First-principles data

According to transition-state theory on rev-vdW-DF2//r²SCAN+rVV10, (cyclopentadienyl)tris(dimethylamido)hafnium adsorbed on a full inhibitor layer of butanoic acid (bound by nPrCOOH + OH* → C4H7O2* + H2O; 3.4 per nm²), less one molecule per cell, on non-crystalline SiO<sub>2</sub> with 4.1 surface OH groups per square nanometer (1.45 nm² cell) (remark: not checked against measurements; one patch of a glass that a learned potential made; the slab has a lower form; with estimated vibrations) has an Arrhenius activation energy for molecular desorption (250 °C) of 0.99 eV, a log10 of the molecular desorption rate constant in s⁻¹ at 150 °C of 7.3, a log10 of the molecular desorption rate constant in s⁻¹ at 250 °C of 9.6 and a log10 of the molecular desorption rate constant in s⁻¹ at 350 °C of 11.1.